| crystal | symmetry | system | theory | result |
|---|---|---|---|---|
| MnHg2Te3 | Cm | +3% shear strain between [010] and [001] | PET-OMat-S (machine-learned potential) | strain energy 1.140 meV per atom; σ_shear 0.344 GPa |
| Mg4MnO5 | I4/mmm | +2% biaxial strain in the (001) plane | MACE-MPA-0 (machine-learned potential) | mean atomic volume 10.3 Å³ per atom |
| Mn3PO7 | No. 160 | - | DFT (LDA) | magnetic moment 1.09 μB/atom |
| InAl2NP2 | No. 119 | - | PET-OMAD-S (machine-learned potential) | heat of formation -0.47 eV atom⁻¹ |
| hexagonal close-packed Rh | - | - | PET-MAD-S 1.6 (machine-learned potential) | lowest optical phonon frequency at Γ (imaginary shown as negative) 133.2 cm-1 |
| CdI2-type HfTe2 | - | - | rev-vdW-DF2 | lowest optical phonon frequency at Γ (imaginary shown as negative) 95.38 cm-1 |
| ordered AsSbSe0.5Te2.5 | No. 6 | +0.5% biaxial strain in the (001) plane | PBE+D3(BJ) | d_max from As to its first coordination shell 3.087 Å; (001) out-of-plane strain -0.508 % |
| rutile SnO2 | - | +1.2% biaxial strain in the (110) plane | DFT-PBEsol | (110) out-of-plane strain -0.449 % |